DFT results

* LiAg₃TiSe₃S (space group R3m, rhombohedral): SevenNet-0+D3(BJ) (machine-learned potential) highest Gamma-point phonon wavenumber of the calculated cell 372.1 cm⁻¹
* Ca₃Ga₃Si₂NbO₁₄ (space group P321, trigonal): DFT (PBEsol) highest Gamma-point phonon wavenumber of the calculated cell 973.4 cm⁻¹